DFT results

crystal & functional & remark & calculated Tauc gap [eV] \\
\hline
non-crystalline Sn7Se74S19 & r2SCAN with HSE06's shift & a learned potential made the glass; this method failed a lab check: Tauc gap, between like materials & 1.508 \\